According to r2SCAN meta-GGA, TmCoSi3 (space group Cmmm) (remark: 4f moments left out) has a net magnetization of 0.00 Bohr magnetons per atom.
According to PBE0, Mg8Sc15CrO32 (space group R-3m) (remark: the magnetic order is undecided) has a net magnetization of 0.05 Bohr magnetons per atom.
At the r2SCAN meta-GGA level, Na3Li (space group Immm) shows a net magnetization of 0.00 Bohr magnetons per atom.
According to r2SCAN+rVV10, magnesium indium sulfide (space group C2/m) has a net magnetization of 0.00 Bohr magnetons per atom.
According to r2SCAN meta-GGA, HfVN2 (space group P63/mmc) (remark: the magnetic order is undecided) has a net magnetization of 0.00 Bohr magnetons per atom.
At the r2SCAN meta-GGA level, CaMg31Ru32P32 (space group Cm) shows a net magnetization of 0.00 Bohr magnetons per atom.
At the r2SCAN+rVV10 level, CuAlP2S6 (space group C2) shows a net magnetization of 0.00 Bohr magnetons per atom.
At the r2SCAN meta-GGA level, platinum monogermanide (space group P63/mmc) shows a net magnetization of 0.00 Bohr magnetons per atom.
At the r2SCAN+rVV10 level, Bi6WO12 (space group R-3) shows a net magnetization of 0.00 Bohr magnetons per atom.
At the HSE06 hybrid DFT level, Na8Tl7PbNi8F48 (space group P312) (remark: the magnetic order is undecided) shows a net magnetization of 0.01 Bohr magnetons per atom.
At the r2SCAN meta-GGA level, MgPt5Ge (space group P4/mmm) shows a net magnetization of 0.00 Bohr magnetons per atom.
At the r2SCAN+rVV10 level, spinel mercury indium sulfide shows a net magnetization of 0.00 Bohr magnetons per atom.
At the r2SCAN+rVV10 level, LiIrGe4 (space group I4/mcm) shows a net magnetization of 0.00 Bohr magnetons per atom.
According to r2SCAN+rVV10, Zn2Sn2As3N (space group C2) has a net magnetization of 0.00 Bohr magnetons per atom.
According to r2SCAN meta-GGA, WSn (space group P213) has a net magnetization of 0.00 Bohr magnetons per atom.
At the r2SCAN meta-GGA level, Mg8Pd40BiSb7 (space group I4/mmm) shows a net magnetization of 0.00 Bohr magnetons per atom.